Calculated properties

r2SCAN meta-GGA predicts that LiGd2RuO6 (P2_1/c) has a 5d orbital population per Gd atom (occupied states) of 1.2, a centroid of the occupied Gd 5d PDOS (E_VBM = 0) of -3.30 eV, a 4f orbital population per Gd atom (occupied states) of 7.1, a centroid of the occupied Gd 4f PDOS (E_VBM = 0) of -2.93 eV, a 4d orbital population per Ru atom (occupied states) of 5.6 and a centroid of the occupied Ru 4d PDOS (E_VBM = 0) of -4.23 eV.
r²SCAN+rVV10 gives C8H8ClNO2 (P21) an effective mass of electrons along the crystallographic a axis of 2.2 m0 and an electron effective mass along b of 11 m0.
r²SCAN with spin–orbit coupling gives RbGeCl5 (Imm2) a spin splitting ΔEVB of 0.00 meV and a CB spin splitting of 0.00 meV.
r2SCAN meta-GGA predicts that CaLaAg4Si4 (P4/mmm) has a Ca 3d projected DOS at the Fermi level (states/eV per Ca atom) of 0.19, a La 5d projected DOS at the Fermi level (states/eV per La atom) of 0.35, a La 4f projected DOS at the Fermi level (states/eV per La atom) of 0.095, an Ag 4d projected DOS at the Fermi level (states/eV per Ag atom) of 0.063 and a Si 3p projected DOS at the Fermi level (states/eV per Si atom) of 0.33.